DFT (r2SCAN) predicts that an In atom (bonded to 5 O; 2.68 Å from the defect) at interstitial H (charge -1; as a hydroxyl; nearest metals In at 2.7 Å, Zn at 2.7 Å, Ga at 2.8 Å, Zn at 2.8 Å and Zn at 3.3 Å) in amorphous mixed oxide of indium, gallium and zinc in the atomic proportions 5:1:6 (remark: not checked against measurements; a learned potential made the glass; it may ionize in a larger cell; metals trap two of the electrons, and in HSE06 such forms are almost never as stable as charge +1; without the cell's charged background, about 0.2 eV higher per unit of positive charge; with the core hole its sign may differ) has a ΔE_B(In 1s, initial state) with respect to the pristine-film In average of -0.07 eV and a change in the atom's initial-state In 1s binding energy on introducing the defect of -0.18 eV.
r²SCAN+rVV10 predicts that the reaction O-SiF3* + H2O → O-SiF2(OH)* + HF (co-reactant's ligand exchange; following O-H* + SiF4 → O-SiF3* + HF; the grafted Si is bonded to one O of the surface) on OH-terminated α-cristobalite SiO2(101) with 4.9 OH nm⁻² as single silanols (1.63 nm² supercell) has a TS bond length of the new Si-O bond of 1.68 Å, a TS bond length of the new H-O bond of 1.11 Å, a TS bond length of the new H-F bond of 1.24 Å, an interatomic O-H distance at the TS for the shorter of two bonds that break of 1.13 Å, a transition-state O-H bond length, longer of the two bonds broken of 1.32 Å and a TS bond length of the scissile Si-F bond of 2.00 Å.
r²SCAN with semicore states predicts that a Ga atom (bonded to 4 O at 1.79 to 1.93 Å) in amorphous In-Ga mixed oxide with a molar In-to-Ga ratio of 1:5 (pristine, quenched model 5) (remark: such values missed their lab check; a learned potential made the glass) has a quadrupole interaction constant C_Q of the ⁷¹Ga nucleus of -29.7 MHz.
ωB97X-D3(BJ) gives the transition state of the gas-phase abstraction In(CH3)3 + NH2 → In(CH2)(CH3)2 + NH3 (doublet path) an absolute frequency of the imaginary mode of 1610 cm⁻¹, a bond length d_In–N of the additional bond between the two reacting species of 2.21 Å, an In-N Mayer bond order (extra bond between the reactants) of 0.56, a net charge of the first reactant fragment from Hirshfeld population analysis of 0.14 e and a net spin population on the first reactant fragment of 0.93.
RPBE on r²SCAN+rVV10 geometries predicts that the Pt(111)/wz-AlN(0001)/Pt(111) heterostructure under short-circuit conditions (8 cation planes thick, fcc Pt strained to fit the film, abrupt single-domain model, with 1/3 N removed and 1/3 O added for each outermost cation at its top interface, polarized toward the top interface) (remark: not checked against measurements; an electrode reconstructed) has an E_⊥ in the film (normal to the film plane, negative if opposing P) of -4.2 MV/cm.
DD-r²SCAN gives the (La_Zr + F_O) complex in zircon-type ZrSiO4 (lowest-energy configuration for each charge state) (remark: not checked against measurements) an ε(+/0) − E_v of 0.84 eV, a pressure derivative of the (+1/0) level position above the valence-band maximum of -7 meV/GPa and a pressure coefficient of the (+1/0) transition level relative to the conduction band, as depth below the CBM of 34 meV/GPa.
PW6B95-D3(BJ)//ωB97X-D3(BJ) (ωB97X-V for some structures) gives an intermediate in the gas-phase ligand-exchange reaction MoHCl4 + BH3 → MoH2Cl3 + BH2Cl (doublet, with both the old and the new bonds, off the path) (remark: not checked against measurements) a H_rel (298 K, separated reactants as zero) of -91.8 kJ mol⁻¹.
DD-PBE0 on HSE06 geometries gives the (Na_Mg + N_O) complex in periclase (MgO) (charge -1, spin 1/2, about C4v symmetry, nucleus: Mg with 5 O at 2.05 to 2.11 Å and 1 N at 2.10 Å, 2.1 Å from the atom with the most spin) (remark: the isotropic part lacks core polarization) a ²⁵Mg Fermi contact term a_iso of -13.6 MHz and an anisotropic ²⁵Mg hyperfine coupling constant b (A∥ = a + 2b) of -2.70 MHz.
r²SCAN molecular dynamics gives the recoil ejection of HfF3 from the surface of fluorinated monoclinic HfO2(001) with 7.6 bridging F per nm², then modified by replacing O with 2 F at 0.9 per nm² (outward-normal kick to the whole HfF3 group incl. shared ligands, 4 Hf-O and 3 F-Hf bonds to the surface, Hf 2.30 Å below the highest atom, 1.06 nm² cell, 0 K, one trajectory, 23.94 eV recoil, departing fragment = kicked atoms plus ligands that stayed on them, minus any that broke away) (remark: may be off, as the trajectory didn't conserve energy well) an inward force on the departing fragment at 276.93 fs of -1.12 eV/Å.
DD-PBE0 on HSE06 geometries predicts that the (Si_Al + C_N) complex in 2H-AlN (charge +1, spin 1/2, about Cs symmetry, nucleus: Al with 4 N at 1.88 to 1.94 Å, 2.95 Å from the atom with the most spin) (remark: the sign means little, as η is near 1) has a ²⁷Al quadrupolar coupling constant of 3.56 MHz.
RPBE gives OH adsorbed on bare Ag(111) (coverage 0.87 per nm², intact) a shortest O-Ag bond length between adsorbate and surface of 2.32 Å.
hybrid DFT (HSE06) predicts that fluorine interstitial close to the amorphous HfO2/amorphous InGaZn4O7 interface (distance 0.4 Å into a-InGaZn4O7 from interface 2, bonding: 2 Hf (charge +1), 1 Hf (charge -1), E_F = VBM of a-InGaZn4O7, referenced to F2 molecules) (remark: one site in one model; includes a wider rearrangement of the stack; the defect moves or rebonds away from this site; not checked against measurements) has a ΔE_f, charge state +1 of -3.10 eV.